DFT results

| compound | space group | case | theory | energy of the first inflection in the silicon K-edge XANES in the full core-hole (FCH) approximation [eV] | position of the lowest-energy peak in the silicon K-edge X-ray absorption spectrum calculated with a full 1s core hole [eV] | X-ray absorption cross section at the first maximum of the silicon K edge in the full-core-hole approximation [Mb] | Si K-edge XAS energy at maximum intensity, E_max (FCH) [eV] |
|---|---|---|---|---|---|---|---|
| Cl5I3Si3 | P1, No. 1 | element: Si, hole: whole | r2SCAN, with a whole hole | 1841.1 | 1841.6 | 0.535 | 1841.6 |